Calculated properties

PBE+D3 predicts that Ga2AlInO6 in Cm (remark: doubtful: it includes the strain energy of another functional's geometry) has an enthalpy of mixing ΔH$_{mix}$ from the Cm end members GaAlO$_{3}$ and GaInO$_{3}$ of -12.89 meV/atom.